First-principles data

HSE06 gives tetragonal CrF$_4$ (chromium tetrafluoride) in I4$_1$md a theoretical band gap of 3.27 eV.